Computed values

Calculations on monoclinic Zr2O2TeS (space group #8) with r2SCAN+D3(BJ) (remark: doubtful: the gap is so narrow that the bands may be inverted) yield an electron effective mass of 0.96 electron masses.